First-principles data

Crystal & System & Theory & Remark & Result \\
\hline
isolated slab with 2 metal-atom layers built from bulk ferroelectric Pca21 HfO₂ in the (111) orientation & c as polar axis, F⁻ bound to the positive polar surface and F on O sites of the negative one, areal density 1 per 45 Å² each & HSE06 on r2SCAN+rVV10 geometries & this method missed its lab check; the k-mesh can miss a band edge & IP (bulk VBM, P⁺ surface) 8.72 eV; IP (bulk VBM, P⁻ surface) 8.04 eV \\
isolated slab with 6 metal-atom layers built from bulk ferroelectric Pca21 Hf₀.₅Zr₀.₅O₂ in the (001) orientation & polar c axis, alternating Hf and Zr planes, 2 O per 26 Å² cell on each surface replaced by 2 F apiece, surfaces labeled by the as-cut polarization & HSE06 on r2SCAN+rVV10 geometries & not checked against measurements; the film left that phase as it relaxed, and what it became depends on the search; the k-mesh can miss a band edge & ionization potential of the positively poled surface 8.57 eV; ionisation energy at the polarisation's negative face 8.57 eV; electron affinity of the positive polar surface 3.02 eV; electron affinity E_vac − E_C on the side with negative bound polarization charge 3.02 eV; calculated band gap (counting any surface states) 5.5 eV \\
isolated slab with 6 metal-atom layers built from bulk ferroelectric Pca21 ZrO₂ in the (100) orientation & polar c axis, 1 NH substituting for O per face in a 26 Å² surface cell & one-shot HSE06 on r2SCAN+rVV10 orbitals and geometries & not checked against measurements; sensitive to the arrangement of H; the k-mesh can miss a band edge & mean ionization potential (IP) of the top and bottom surfaces 6.29 eV; E_ea averaged over the two sides 2.22 eV; calculated band gap (counting any surface states) 4.1 eV \\